DFT results

When MgLi7 (P-6m2, #187) (+0.8% biaxial strain in the (0001) plane) is calculated with MEAM (force field), the strain energy E_s is 0.259 meV atom⁻¹ and the half-trace of the in-plane stress tensor (compression negative) is 0.246 GPa.
When ordered Sn0.25Si0.25Ge0.5 (Pm, #6) (-1.5% biaxial strain in the (100) plane) is calculated with SevenNet-0 (machine-learned potential), the strain energy E_s is 2.342 meV atom⁻¹ and the half-trace of the in-plane stress tensor (compression negative) is -0.997 GPa.